First-principles data

With DFT-PBEsol, we obtain for Hf0.75Zr0.25O2, polar orthorhombic phase (Pca21) (zero stress, single Hf24Zr8O64 SQS cell, homogeneous polarization switching with polar and spacer layers interchanged) (remark: the same calculation in r2SCAN+rVV10 missed its lab check; another path to the same state is lower; real films switch at far lower fields) an intrinsic switching field from the maximum slope of the energy path, forward of 16.9 MV/cm and an Ec,int from the path's maximum slope, backward direction of 16.8 MV/cm. Calculations on the point defect Hf_i in monoclinic HfO2 (No. 14) (spin-polarized, total moment 0 μB at charge state 0 and 1 μB at charge state -1) with DFT-r2SCAN (remark: the host also self-traps holes; such energies were too low in their lab check) yield an Eem for hole capture at q = -1 (vertical, if radiative) of 3.75 eV. Calculations on Mo(CO)6 adsorbed on a full inhibitor layer of trimethylamine (bound by NMe3 → C3H8N* + ½ H2; 3.3 per nm²) on bare Mo(110) (1.54 nm² cell) with transition-state theory on rev-vdW-DF2//r²SCAN+rVV10 (remark: not checked against measurements; it binds more strongly between the inhibitors; with estimated vibrations) yield a log10 of the first-order rate constant for molecular desorption in s⁻¹ at 150 °C of 12.5. Calculations on an In atom (bonded to 5 O at 2.00 to 2.35 Å) in a-InGaZnO4 model prepared by cooling at 270 K/ps (quenched structure 3, no defects) with DFT-r2SCAN (remark: such values missed their lab check, which had only other elements; a learned potential made the glass; the sign means little, as η is near 1) yield a ¹¹⁵In quadrupolar coupling constant C_Q of 292 MHz and an EFG tensor asymmetry of 0.98. With r²SCAN with HSE06 band edges, we obtain for the point defect Si_O in YAG (Y3Al5O12) (No. 230) (using elemental reference phases for the atomic chemical potentials) (remark: an unsure finite-size correction; not checked against measurements) a midgap formation energy of 7.77 eV and a stable charge state q at midgap EF of 4 e. With r²SCAN+rVV10, we obtain for Lu-doped wurtzite GaN with Lu on 16.7% of cation sites (biaxially strained (+2%) (0001) film, single Ga40Lu8N48 SQS, coherent polarization reversal through the layered hexagonal phase) (remark: not checked against measurements) a polarization reversal barrier of 359.1 meV per formula unit, an energy of the switched state referenced to the as-built state, dopants staying on the same sites of 0.6 meV per formula unit and a Psp (half the switching charge along c) of 114.3 μC/cm². With harmonic transition-state theory on RPBE//rev-vdW-DF2, we obtain for the reaction CHNH* → CNH* + H* on Al/Rh-terminated RhAl(110) a log10(k1/s⁻¹), forward step, T = 200 °C of 2.8, a log10(k1/s⁻¹), forward step, T = 300 °C of 4.7, a log10(k1/s⁻¹), forward step, T = 400 °C of 6.1 and a 300 °C reverse rate constant per site at unit coverages, log10(k/s⁻¹) of -0.3. Calculations on the first transition state in the aqueous cleavage of the W-O bond of WO2(OH)-OWO2OH (a cluster model of WO3) by H2O2 (keeping its O-O bond) (3 further explicit waters, etchant at 1 mol/L, a path on which the metal first binds the new group; at this point: W-O forms) with ωB97M-V/SMD//B3LYP-D4 yield a Wiberg bond order between the central W and the leaving O of 0.55, an IAO charge on the central W atom of 2.11 e and an IAO charge q(O) of the leaving atom of -0.83 e. Calculations on the surface reaction Al(C2H5)3Cl_ads → Al(C2H5)2Cl_ads + C2H5_ads at the Al/Sc-terminated (111) surface of Al3Sc with rev-vdW-DF2 yield an Al-C bond length in the transition state (breaking bond) of 2.29 Å, a magnitude of the imaginary frequency at the transition state in the rigid-slab approximation of 308 cm⁻¹, a total net Bader charge of the adsorbed species in the TS geometry of -0.81 e and a change in forward activation energy on including zero-point energy of -0.04 eV. Calculations on a neutral P atom on Si's site in bare silicon (001) wafer surface, 2×1 reconstructed (2.36 nm² surface cell) with rev-vdW-DF2//r²SCAN+rVV10 (remark: r2SCAN+rVV10 missed its lab check) yield a ΔE(9→6), negative when favorable of -0.12 eV. Calculations on gaseous CH3CH2CH2CHNH2 with ωB97M-V//ωB97X-D3(BJ) (remark: not checked against measurements) yield an ionization energy (adiabatic) of 5.44 eV. With scalar-relativistic PBE0, we obtain for the isolated neutral Nb–Tl diatomic system (zero of energy at infinitely separated atoms, lowest electronic state obtained) (remark: not checked against measurements) an E_int at R = 0.35 Å of 11089.4 eV, an E_int at R = 0.4 Å of 7631.6 eV, an E_int at R = 0.45 Å of 5332.3 eV, an E_int at R = 0.5 Å of 3808.7 eV, an E_int at R = 0.6 Å of 2095.6 eV and an E_int at R = 0.7 Å of 1226.9 eV.